First-principles data

## LaTa₂VO₉ [P2₁, #4]
DFT (r2SCAN) results
net magnetic moment: 0.00 μB/atom